With EAM (force field), we obtain for PdPt5 in C2/m (-0.75% uniaxial strain along [010]) a mean atomic volume of 15 Å³/atom.
Calculations on CdO4Sc2 in P-42m with r2SCAN meta-GGA yield a mean atomic volume of 17 Å³/atom.
With BEEF-vdW, we obtain for B2AsSb in R3m a mean atomic volume of 16 Å³/atom.
Calculations on GeI3 in R-3 (at 4 GPa) with rev-vdW-DF2 yield a mean atomic volume of 34 Å³/atom.